Computed values

PBEsol run on transport of a substitutional P atom with an accompanying vacancy on the Al sublattice along the Σ3 (112)[1-10] symmetric tilt grain boundary of CsCl-prototype IrAl (remark: not checked against measurements) finished: defect segregation energy with respect to bulk IrAl (negative = bound) = -0.73 eV
LDA run on perovskite BaTiO3 with 1 Bi for Ba and 1 Sc for Ti in 8 formula units, one quasi-random cell, stress-free, space group R3m, pseudocubic axes a ≤ b ≤ c, single domain at 0 K and fixed strain (remark: the same calculation in r2SCAN+rVV10 missed its lab check; the cell is polar, so this may be a frozen ferroelectric's response) finished: effective k value along c over ±1 MV/cm = 72.1, change in c-axis polarization on applying 1 MV/cm along c with the stiffer polarity = 5.12 μC cm⁻², U_stored (1 MV/cm, E ∥ c, stiffer polarity) = 2.48 J/cm³, P_ind (1 MV/cm, c axis, softer polarity) = 7.47 μC cm⁻², electrostatic energy density stored under a field of 1 MV/cm applied in the softer sense of the c axis = 4.20 J/cm³
ωB97M-V/SMD//B3LYP-D4 with no outer waters run on [As(C4H3O6)(OH)]- (solvent: water), trigonal pyramidal, singlet, ligand bound by 1 alcohol O and 1 carboxyl O, protonated at alcohol O; ligand, in any protonation state: L-tartrate finished: HOMO level = -9.778 eV, LUMO energy level (E_LUMO, potentially a diffuse state) = 1.018 eV, implicit solvation energy = -291.2 kJ mol⁻¹, molecular dipole moment referenced to the center of mass = 13.46 D
HSE06 on r²SCAN geometries run on MgZnO2(Pmc21):Sb_Mg 12.5%, 2.6×10²¹ cm⁻³, chemically ordered alloy, neutral supercell dopants, host r2SCAN lattice constants, m site symmetry, SOC neglected (remark: not checked against measurements; the host is distorted throughout the cell; another form is close in energy, and other methods may prefer it) finished: doping-induced valence band edge shift (aligned at the host cores) = -0.038 eV, unfolded weight at the valence band edge Ev = 78 %, Sb character of the VBM = 0.2 %, minority-spin VBM minus majority-spin VBM = 0.028 eV
HSE06//r²SCAN+rVV10 run on a single Cr adatom on bare InAs(110) (remark: the same calculation in r2SCAN+rVV10 missed its lab check on barriers; the adatom is metastable, as it's lower once it enters or rearranges the surface; it may sink or react before it hops; it lies within the top layers, so is no ordinary adatom) finished: adatom migration barrier for hopping in the most favourable direction = 0.279 eV
PBEsol run on zinc blende GaN with Be on 12.5% of the cation sites and Si on 12.5% of the cation sites, stress-free, one quasi-random Ga36Be6Si6N48 cell (remark: not checked against measurements) finished: energy relative to the wurtzite phase = -18.2 meV per formula unit
PBEsol run on H segregant at the O-terminated Rh(111)/SiO2(0001) coincidence interface (SiO2 as α-quartz), 1 solute per 0.81 nm², 13:4 surface unit cell match, twist angle 13.9°, SiO2 strain -1.5% and -1.5% (remark: not checked against measurements; an idealized interface, with no sites tried inside the SiO2) finished: min E_seg vs. interstitial solute in bulk Rh (E_seg < 0: segregation favored) = -1.65 eV
ωB97M-V//r²SCAN+rVV10 run on glassy ZrF4, reaction ZrBr2* + F* + HBr(g) → ZrBr3* + HF(g) at a top Zr atom (originally bonded to 6 F), lateral cell area of 1.39 nm² (remark: not checked against measurements; a state may be metastable; one site of one small amorphous model) finished: ΔE of ligand uptake = 0.88 eV